3C-silicon carbide (F-43m, cubic), Co_C / r2SCAN meta-GGA / nearest-neighbour Co–C distance, charge state +2: 2.05 angstrom / magnitude of the Co displacement from its lattice site for defect charge +2: 1.47 angstrom / nearest-neighbour Co–Si distance, charge state +1: 2.08 angstrom / magnitude of the Co displacement from its lattice site for defect charge +1: 1.37 angstrom